Calculated properties

When CuInP2Se6 (monolayer, CuInP2S6-type) (at -4% biaxial strain, relaxed from a polar start, dipole pointing down) is calculated with DFT-LDA (remark: the same calculation in r2SCAN+rVV10 missed its lab check; it has no polar well), the upward off-centering of the mobile cation from the layer center is 0.001 Å.
When AgAlP2S6 (monolayer, CuInP2S6-type) (upward-pointing dipole, relaxed from a polar starting structure) is calculated with r²SCAN (remark: the same calculation in r2SCAN+rVV10 missed its lab check; it has no polar well), the upward off-centering of the mobile cation from the layer center is 0.001 Å.